Simulation summary

Compound & Symmetry & System & Functional & Result & experimental value \\
\hline
KClO$_4$ & I4$_1$/a & - & DFT (PBE) & ρ$_{calc}$ 2.35 g cm⁻³; formation energy ΔE$_{cp}$ relative to the most competing phases 48 meV atom⁻¹; cohesive energy E$_c$ 3.08 eV per atom & KClO4 (Pnma): density 2.524 g/cm³ (284 K) \\
shandite-type Co$_3$In$_2$S$_2$ & - & - & DFT (PBE) & formation energy per atom -0.32 eV per atom & - \\
MgSnF6 & R-3 & - & the RPA on the volume (on PBEsol's orbitals) & RPA equilibrium volume 13.30 Å3/atom & - \\
HfMoO$_4$(TeO$_3$) & R3 & - & r2SCAN meta-GGA & formation energy per atom -2.30 eV per atom & - \\
Ca$_4$Co$_4$O$_9$ & P2/m & - & r2SCAN+U & formation energy per atom -2.09 eV per atom & - \\
Cu$_2$GaBS$_4$ & Pmn2$_1$ & - & r2SCAN meta-GGA & volume 16.2 Å3/atom & - \\
Ni3Be & P4/mmm & - & r2SCAN meta-GGA & volume 9.6 Å3/atom & - \\
AgCoBr3 & R3c & - & r2SCAN+U+rVV10 & ρ$_{calc}$ 5.63 g cm⁻³; formation energy ΔE$_{cp}$ relative to the most competing phases 64 meV atom⁻¹ & - \\
LiBe$_2$(BO$_3$)F$_2$ & C2 & - & HSE06 hybrid DFT & theoretical minimum vertical gap between the valence and conduction bands 7.47 eV & - \\
Fe2ZnGaAl4 & Pnnm & - & r2SCAN meta-GGA & formation energy per atom -0.13 eV per atom & - \\
SrNi$_2$Ga$_2$ & I4/mmm & - & r2SCAN meta-GGA & total magnetic moment per atom 0.00 μB per atom & - \\
CaTa$_2$N$_2$ & R-3m & - & r2SCAN meta-GGA & elastic shear modulus 152 GPa; E 371 GPa & - \\
Cs$_2$Rh$_3$Hg$_2$Pb$_5$ & P-62m & - & r2SCAN meta-GGA & theoretical electronic band gap 0.00 eV & - \\
Cs2ZrMo3O12 & R32 & - & r2SCAN meta-GGA & ρ$_{calc}$ 4.77 g cm⁻³; cohesive energy E$_c$ 5.70 eV per atom & - \\
Mn$_6$NiSb$_6$ & P-62m & - & r2SCAN meta-GGA & maximum local magnetic moment 3.84 μB; spontaneous magnetization 0.98 T; absolute DOS spin polarization at E$_F$ 2 %; energy change from FM to the most stable non-FM ordering 34 meV per magnetic atom & - \\
6H-TlNiF$_3$ & - & - & r2SCAN meta-GGA & total magnetic moment per atom 0.13 μB per atom & saturation moment per atom 0.084 μB (6H, 77 K) \\
CoPt$_2$Zn & I4/mmm & - & r2SCAN meta-GGA & formation energy per atom -0.36 eV per atom & - \\
Cu5SbS4 & Cmc21 & - & r2SCAN+rVV10 & formation energy per atom -0.21 eV per atom & - \\
silver chloroplatinate & No. 148 & - & DD-r2SCANH with spin-orbit coupling & theoretical electronic band gap 3.35 eV & - \\
NaPt$_2$BeB & Fdd2 & - & DFT (PBE) & total magnetic moment per atom 0.00 μB per atom & - \\
RbW$_3$Te$_3$ & P6$_3$/m & treated as non-magnetic & r2SCAN+rVV10 & formation energy per atom -0.39 eV per atom & - \\
BiFeF$_6$ & R-3 & - & r2SCAN+U & volume 15.2 Å3/atom & - \\
Zr5Ti4Be12Te3 & P-62m & - & r2SCAN meta-GGA & elastic shear modulus 87 GPa; E 207 GPa & - \\
FeVO$_3$ & R32 & - & r2SCAN+U & volume 10.2 Å3/atom & - \\